* gas-phase dissociative ionization e⁻ + MeNO2 → NO2 + CH3⁺ + 2 e⁻, parent molecule: nitromethane: PBE0-D3(BJ)//ωB97X-D3(BJ) reaction threshold energy from thermochemistry at 0 K 12.45 eV
* electron-impact ion-pair formation from gas-phase Ta(O)H₂ giving Ta(O)H⁺ and H⁻: r2SCAN-D4//ωB97X-D3(BJ) (remark: not checked against measurements; a ground state's spin is unsure) reaction threshold energy from thermochemistry at 0 K 10.38 eV
* the gas-phase dissociative electron attachment e⁻ + Rh(O2CH)2 → Rh(O2CH)⁻ + O2CH: r2SCAN-D4//ωB97X-D3(BJ) (remark: not checked against measurements; a ground state's spin is unsure) reaction threshold energy from thermochemistry at 0 K 2.78 eV
* gas-phase dissociative ionization e⁻ + SrMe → Sr + CH3⁺ + 2 e⁻: B2GP-PLYP-D3(BJ)//ωB97X-D3(BJ) (remark: not checked against measurements) reaction threshold energy from thermochemistry at 0 K 11.14 eV